Calculated properties

Ru-doped 2H-WSe$_2$ (P63/mmc) with 4.17% of W sites substituted (6.7×10²⁰ cm⁻³), bulk layered material, dopants in the neutral charge state, periodically repeated, pristine-host r2SCAN+rVV10 cell, C2v (mm2) point symmetry at the dopant site, without SOC
functional: TASK on r2SCAN+rVV10 geometries
remark: not checked against measurements; another form is close in energy, and other methods may prefer it
calculated first moment of the lowest in-gap impurity band above the VBM: 0.56 eV
calculated bottom of the lowest dopant-induced band in the gap, with respect to the VBM: 0.47 eV
calculated top of the lowest impurity-derived gap band above E$_v$: 0.61 eV
filling of the lowest impurity band in the gap: 100 %
localisation on the Ru atom of the lowest in-gap impurity band: 21 %
share of the lowest impurity band in the gap residing on Ru's neighboring atoms: 12 %

clean anatase TiO$_2$(001), etch step *Ti + *OH + HCl(g) → *Ti-Cl + H2O(g) (HCl turning OH into H2O; once the site has reacted with 1 HCl), simulation cell with a 1.28 nm² cross-section parallel to the surface
functional: ωB97M-V//r2SCAN+rVV10
remark: not checked against measurements; a higher saddle may lie on the way; a lower path may exist; a spin crossing wasn't calculated; other bonds change too; the path doesn't form the gaseous product; the saddle covers only a later part of the step; the saddle covers only part of the step; the surface is metastable, as it has a lower form
barrier for the reverse step, starting from the adsorbed products: 1.85 eV

zincite (ZnO), sodium substitutional on zinc complexed with a silver substitutional on zinc (NaZn–AgZn), charge 0, spin 1, about Cs symmetry, nucleus: Zn with 4 O at 1.95 to 2.01 Å, 3.25 Å from the atom with the most spin, mean of 2 alike
functional: HSE06
remark: the isotropic part lacks core polarization
smallest-magnitude principal value of the ⁶⁷Zn hyperfine tensor: -4.92 MHz
zinc-67 hyperfine interaction along the principal axis of intermediate coupling strength: -5.43 MHz
⁶⁷Zn A-tensor principal value (largest by magnitude): -7.18 MHz

Si–Si bond cleavage in the silicon cluster model SiH(SiH$_3$)F-SiH$_3$ by OH⁻ in the presence of N(CH$_3$)$_4$⁺ in aqueous solution, associative reaction path, 1 M etchant as a preformed complex, 3 added explicit waters
functional: ωB97M-V/SMD//B3LYP-D4
remark: this method missed its lab check
ΔG of the reactant complex vs. separated reactants (25 °C): 30.1 kJ/mol
Gibbs free energy of the intermediate (adduct) relative to the separated reactants at 25 °C: -27.7 kJ/mol
ΔG(separated reactants → TS2) at 25 °C (H transfer with Si–Si bond breaking): 3.0 kJ/mol
Gibbs free energy change from the separated reactants to the product complex at 25 °C: -120.7 kJ/mol

As-site vacancy near the interface of Al$_2$O$_3$ atop As-terminated In$_{0.5}$Ga$_{0.5}$As(001), 1.1 Å into the In0.5Ga0.5As from interface 1, the upper As-terminated (001) face of In0.5Ga0.5As against Al2O3, at a site bonded to 1 Al + 1 Ga + 1 In
functional: HISS
remark: one site in one model; one charge is only metastable; not converged with the cell's size; a charge may be bound only by the small cell; the same calculation in HSE06 missed its lab check
energy of the +1/0 transition level relative to the valence-band edge of In$_{0.5}$Ga$_{0.5}$As: 1.15 eV

aqueous-phase scission of the germanium–oxygen bond in Ge(OH)$_3$-OGe(OH)$_3$ (a molecular model for GeO$_2$) by HF, associative pathway, 6 additional explicit waters, etchant concentration 1 mol/L
functional: ωB97M-V/SMD//B3LYP-D4
remark: this method missed its lab check; the change with temperature is unreliable
overall free-energy barrier ΔG‡ (80 °C, largest climb from the reactants or any earlier minimum): 33.3 kJ/mol
log10 of the per-bond transition state theory rate in s⁻¹ at 80 °C in 1 M etchant: 7.9

α-cristobalite SiO2(101) with 4.9 Si-CH3 per nm², etch step (*O)3Si(CH3) + HF(g) + HF(g) → (*O)3SiF + CH4(g) + HF(g) (HF replacing CH3, with a second HF as the proton's relay), 1.63 nm² cell
functional: transition-state theory on RPBE//r2SCAN+rVV10
remark: r2SCAN+rVV10 missed its lab check on barriers
base-10 logarithm of the first-order rate constant in s⁻¹ for reaction of the adsorbed reactant at 25 °C: -27.2
base-10 logarithm of the first-order rate constant in s⁻¹ for reaction of the adsorbed reactant at 250 °C: -10.7
base-10 logarithm of the first-order rate constant in s⁻¹ for reaction of the adsorbed reactant at 600 °C: -1.9

zincblende CdTe (F$\bar{4}$3m), interstitial hydrogen atom complexed with an indium substitutional on cadmium (H$_\text{i}$–In$_\text{Cd}$), charge 0, C3v symmetry, local vibrational mode: the highest of 3, mainly a stretch of In-H
functional: r2SCAN
ν$_{harm}$: 1604 cm^-1
harmonic vibrational frequency (64-site supercell, single k-point): 1615 cm^-1
harmonic LVM frequency ω after D-for-H substitution at the defect: 1139 cm^-1

bare In0.5Ga0.5As(110), surface Ga atom (bonded to 3 As, and to O of the adsorbate; 0.5 Å below the adsorbate-free surface's top heavy atom) beside intact adsorbed O3, coverage 0.69 per nm²
functional: r2SCAN on r2SCAN+rVV10 geometries
remark: the alloy is an ordered stand-in; at best metastable, as a reacted form is lower
ground-state QTAIM charge of Ga: 0.97 e
Bader charge of Ga with the core hole (hole charge included): 0.95 e

unmodified tantalum (110), ordered monolayer of the alcohol C18H38O (R-OH → RO* + ½ H2, R = octadecyl), 4.35 × 10¹⁴ molecules/cm², 1 per cell
functional: rev-vdW-DF2
remark: not checked against measurements
reaction energy per molecule relative to the uncoated surface and gas-phase molecules (negative = favorable): -3.60 eV
areal reaction energy ΔE/A (uncoated surface and gas as reference, ΔE < 0 favorable): -15.6 eV/nm²
work function of the bare surface: 5.04 eV

diffusion of the pair of substitutional Cu and a vacancy on Ru sites along the Σ3 (112)[1$\bar{1}$0] symmetric tilt grain boundary in CsCl-type RuAl
functional: r2SCAN
remark: not checked against measurements
energy change on moving the defect from bulk RuAl to the boundary (negative if energetically favourable): -0.29 eV

InGaZnO$_4$ in the amorphous state, In atom (bonded to 5 O; 3.48 Å from the defect) at interstitial H (charge -1; as a hydroxyl; nearest metals Ga at 2.6 Å, Ga at 2.7 Å, In at 2.9 Å, Ga at 3.0 Å and Ga at 3.4 Å)
functional: LAK on r2SCAN geometries
remark: such values missed their lab check, which had only other elements; a learned potential made the glass; metals trap two of the electrons, and in HSE06 such forms are almost never as stable as charge +1; includes a lasting rearrangement of the glass
¹¹⁵In quadrupolar coupling constant C_Q: -141 MHz

Sb_3 cluster on a 1T-PtSe$_2$ monolayer, lowest-lying isomer found, unreacted with the support
functional: rev-vdW-DF2
remark: the same calculation in r2SCAN+rVV10 missed its lab check
E$_b$ = (E$_{slab}$ + n E$_{atom}$ − E$_{cluster}$/slab)/n: 2.25 eV

MoP (P-6m2), dissolved Cr, rich limits set by the pure elements or spontaneous vacancies, ignoring other compounds
functional: PBEsol on r2SCAN geometries
remark: not checked against measurements
equilibrium interstitial diffusion activation energy Q in the Mo-rich limit, measured from its lowest-energy site: 5.32 eV
equilibrium interstitial diffusion activation energy Q in the P-rich limit, measured from its lowest-energy site: 6.85 eV

clean (0001)-oriented α-Al$_2$O$_3$ surface, C atom (bonded to 3 H and B; C-B 1.61 Å) of intact adsorbed BMe3, 0.73 nm⁻² coverage
functional: r2SCAN ΔSCF on r2SCAN+rVV10 geometries
remark: not checked against measurements
core-level C 1s binding-energy shift (relative to C bonded to 3 H and B in gaseous BMe3): -0.67 eV
initial-state part of the C 1s shift (relative to C bonded to 3 H and B in gaseous BMe3): 0.64 eV
final-state (screening) part of the C 1s shift (relative to C bonded to 3 H and B in gaseous BMe3): -1.31 eV

reaction AlI3(g) + 1/4 [CuCl]4(g) → Cu(s) + AlClI2(g) + 1/2 I2(g)
functional: CCSD(T) with measured sublimation enthalpies
reaction enthalpy at 298 K: 0.23 eV

initially clean MgO(100) in which O is replaced by 2 F, 11.4 per square nanometre, recoil ejection of MgF4 from the surface, MgF$_4$ kicked as a unit along the outward surface normal, shared ligands included, bound by 1 Mg-F and 7 F-Mg bonds, Mg 0.45 Å below the topmost atom, 1.41 nm² supercell, T = 0 K, one 23.88 eV recoil trajectory
functional: r2SCAN molecular dynamics
remark: the fragment may still share charge with the slab where its flight was stopped
restoring force on the MgF$_4$ group at t = 70.64 fs: 2.21 eV/Å
restoring force on the MgF$_4$ group at t = 83.99 fs: 1.33 eV/Å

GeSe$_2$ in the amorphous state, one CH4 molecule, transition state with closest guest–host pair H···Se at 2.51 Å, in one cell's bottleneck centred 2.5 Å from the nearest atom of the glass without the guest
functional: r2SCAN+rVV10
remark: a learned potential made the glass
guest harm. vib. freq. (13th highest, glass fixed): 240 cm^-1
guest harm. vib. freq. (14th highest, glass fixed): 200 cm^-1

the gas-phase protolysis Nb(N(CH3)2)5 + CH3OH → Nb(N(CH3)2)4(CH3O) + HN(CH3)2
functional: r2SCAN-D4//ωB97X-D3(BJ)
remark: the same calculation in ωB97M-V missed its lab check on activation energies
singlet TS enthalpy relative to isolated reactants (T = 298 K): -18.9 kJ/mol

F/Si(100)-(2×1) (1 ML, one F per dimer atom), N atom (bonded to 2 C and Zr; one of 3 alike) of intact adsorbed Zr(NMe2)4, 0.85 nm⁻² coverage
functional: r2SCAN+rVV10
remark: at best metastable, as a reacted form is lower
interatomic distance between bonded N and C atoms: 1.45 angstrom
interatomic distance between bonded N and Zr atoms: 2.07 angstrom
vertical distance above the highest heavy atom of the adsorbate-free surface: 3.4 angstrom

adsorbate-free 4H-SiC(11$\bar{2}$0) surface, surface Si atom (bonded to 3 C, and to N of the adsorbate; 0.1 Å below the adsorbate-free surface's top heavy atom) beside intact adsorbed aniline, 0.93 nm⁻² coverage
functional: PBEsol ΔSCF on r2SCAN+rVV10 geometries
E$_B$(Si 2p3/2) (adsorbate-free surface E$_{vac}$ = 0, calibrated to one experimental line): 105.55 eV
Si 2p3/2 core-level shift with respect to the substrate line: -0.02 eV

reaction Al(iPr-amd)(CH3)2* → Al(CH3)2* + iPr-amd* on Co(0001), iPr-amd: N,N'-diisopropylacetamidinate
functional: optB88-vdW//rev-vdW-DF2
remark: the same calculation in rev-vdW-DF2 missed its lab check; the barrier may be far too high, as the path may not begin at the reactant's lowest pose; only an estimate, as no saddle converged
activation energy from the adsorbed reactant: 1.38 eV
saddle-point energy with respect to the gaseous reactant: 0.09 eV

wurtzite GaN (P6$_3$mc), iron substitutional on gallium complexed with a calcium substitutional on gallium (FeGa–CaGa), charge +1, spin 5/2, about Cs symmetry, nucleus: Ga with 4 N at 1.92 to 1.97 Å, 5.29 Å from the atom with the most spin
functional: r2SCAN on HSE06 geometries
remark: the ground state is unsure
C$_Q$(⁶⁹Ga): 18.1 MHz
spin density integrated over the atom's Voronoi cell: -0.006 electrons

wurtzite ZnO with Y on 4.17% of the cation sites and compensating vacancies on 2.08% of the cation sites, stress-free, one quasi-random Zn45Y2O48 cell
functional: PBEsol
remark: not checked against measurements
ε$_⊥$(0) relative to c at fixed strain: 10.40
ε$_∥$(0) for E ∥ c at fixed strain: 11.43